Crystal; Symmetry; System; Method; Remark; Result
non-crystalline InGaZnO4; -; "In atom (bonded to 5 O; 3.93 Å from the defect) at interstitial H (charge -1; as H on metal; nearest metals Zn at 1.6 Å, Zn at 1.8 Å, In at 2.7 Å, In at 2.7 Å and Zn at 3.2 Å)"; LAK on r2SCAN geometries; "such values missed their lab check, which had only other elements; a learned potential made the glass; usually not the lowest form at this charge; includes a lasting rearrangement of the glass"; ¹¹⁵In NMR quadrupolar coupling parameter C_Q -128 MHz
vacuum-separated HfO2 (011) slab containing 8 cation planes and constructed from the non-centrosymmetric orthorhombic structure (space group Pca2_1); -; polar axis along c, 4 H2O adsorbed on each surface and 1 H⁺ transferred from the positive to the negative surface per 37 Å² cell; LDA on r2SCAN+rVV10 geometries; "not checked against measurements; some molecules are loosely bound and turn easily; sensitive to the arrangement of H"; vacuum level step across the film (positive-polarization side minus negative-polarization side) 1.43 eV
(101)-oriented alpha-cristobalite SiO2 with 4.9 surface NH2 sites per nm²; -; band of the symmetric C-H stretch of CH3 bonded to Si (3 modes per cell) at the reacting site after the step N-H* + SiMe3(NMe2) → N-SiMe3* + HNMe2, cell area 1.6 nm²; r2SCAN+rVV10; "such values missed their lab check in r2SCAN+rVV10; one of several forms of this termination; the product may have lower forms"; "harmonic wavenumber of the lowest mode in the band 3006 1/cm; maximum harmonic wavenumber among the band's modes 3011 1/cm"
isolated chlorine adatom on the clean (0001) face of alpha-phase Al2O3; -; -; HSE06+D3(BJ)//r2SCAN+rVV10; not checked against measurements; adatom adsorption energy E_ads (gas-phase atom as zero, negative if bound) -1.157 eV
Mo (molybdenum); Im-3m; r2SCAN-optimized geometry; PBEsol; -; "G/A (ballistic) across (001) 1.27 ×10¹⁵ S/m²; G/A (ballistic) across (110) 1.20 ×10¹⁵ S/m²; G/A (ballistic) across (111) 1.25 ×10¹⁵ S/m²"
surface reaction CuI* + H* = Cu* + HI* on the (111) facet of Cu; -; -; RPBE//rev-vdW-DF2; "probably too high; no saddle, and the path may rise further"; peak energy of the proposed reaction pathway with respect to the separately adsorbed reactants 1.49 eV
the reaction CH3C(CH)CHC(CH)CH3* + O* → CH3C(C)CHC(CH)CH3* + OH* on Ru(10-15); -; -; harmonic transition-state theory on RPBE//rev-vdW-DF2; -; "base-10 logarithm of the per-site forward rate constant in s⁻¹ at 200 °C and unit coverages 2.6; base-10 logarithm of the per-site forward rate constant in s⁻¹ at 300 °C and unit coverages 4.4; base-10 logarithm of the per-site forward rate constant in s⁻¹ at 400 °C and unit coverages 5.7; log10 of the reverse reaction rate per site in s⁻¹ at unit coverages and 300 °C 3.7"
vacancy-compensated Ba-doped HfO2 (monoclinic, P21/c) with 6.25% Ba on cation sites and 3.12% vacancies on O sites; -; fully relaxed, single Hf30Ba2O62 SQS; r2SCAN; not checked against measurements; energy relative to the polar o-phase (Pca2_1) -14.8 meV per formula unit
wurtzite AlN alloyed with Sc at 41.7% of the cation sites; -; uniform switching path through layered-hexagonal, (0001) film, ε_biax = -3%, one quasirandom Al28Sc20N48 cell; r2SCAN; not checked against measurements; "polarization switching barrier 417.3 meV per formula unit; ΔE between final and initial polarization states, E_final − E_initial, with dopants kept on their original sites -2.5 meV per formula unit"
Si(111), with one OH on each top Si atom; -; reaction O-H* + SiMe3(NMe2) → O-SiMe3* + HNMe2 (first ligand exchange), 1.15 nm² surface cell; HSE06-D3(BJ)//r2SCAN+rVV10; r2SCAN+rVV10 missed its lab check on barriers; "activation barrier relative to the adsorbed state 0.54 eV; ETS − E(separated reactants) -0.21 eV; reverse barrier from the adsorbed products 1.12 eV; overall energy barrier including desorption (largest rise from any state to a later one) 0.54 eV"